Simulation summary

Within PET-OMat-S (machine-learned potential), SrFe2Ga5 (Immm) is found to have a lowest Γ-point phonon frequency excluding acoustic modes (imaginary reported as negative) of 15.87 cm^-1.